[rev-vdW-DF2] CrOBrCl3 (space group #1), constrained to the MoOBrCl3 lattice: density of states within about 0.4 eV of the Fermi energy = 0.655 states/eV per atom, spin polarization P close to the Fermi level = 22.08 %, largest on-site spin moment = 0.431 μB
[r²SCAN+rVV10] Se (space group #148), at 1.5 GPa: CBM effective mass = 0.32 m0
[r2SCAN meta-GGA] D019 SnNi3, at 8 GPa: lattice parameter a = 5.180 Å, lattice parameter c = 4.159 Å, theoretical density = 10.13 g/cm3, avg. NN distance rNN = 2.510 Å, d_min(Sn–first shell) = 2.591 Å, maximum distance from Sn to its first-shell neighbors = 2.598 Å [lab value: SnNi3 (SnNi3 type, P63/mmc) at ambient pressure: a = 5.29 Å (low-temperature form)]
[DFT (PBEsol)] BiVCl6 (space group R-3): total magnetic moment per atom = 0.25 Bohr magnetons per atom
[DFT (PBEsol)] AuCs (space group #221), at 8 GPa: direction-averaged hole mass mh (harmonic mean) = 0.026 m0
[HSE06 hybrid DFT] Sn3RuY3Ge2 (space group #189), [1-100] axis strained uniaxially by -1.5% (remark: doubtful): elastic strain energy = -1.794 meV per atom
[PET-OMAD-S (machine-learned potential)] InAuPd (space group #107), [001] axis strained uniaxially by -0.75%: mean atomic volume = 17.2 A^3/atom
[HSE06 hybrid DFT] CuCoMg2O6 (space group #146): total magnetic moment per atom = 0.40 Bohr magnetons per atom
[MACE-MPA-0 (machine-learned potential)] GaCoGe (space group #62): compression modulus = 116 GPa
[RS-DDH] AlSeCl7 (space group #1): calculated band gap Eg = 5.19 eV
[r2SCAN meta-GGA] VW2Si6 (space group Immm), at 16 GPa: mean atomic volume = 12.3 A^3/atom
[vdW-DF] In5AlP6 (space group Pm): CBM effective mass = 0.09 m0